According to r²SCAN, orthorhombic Zr₃TaNi₂ (space group Fmm2, no. 42) has a permittivity at 633 nm (ε1) of -9.3 and a permittivity at 633 nm (ε2) of 25.